crystal & symmetry & case & method & adsorption energy of the undissociated NH3 molecule with the r²SCAN meta-GGA [eV] \\
\hline
monoclinic ordered SrIn0.5Al1.5 & Cm, No. 8 & (001) surface plane & r2SCAN & -0.75 \\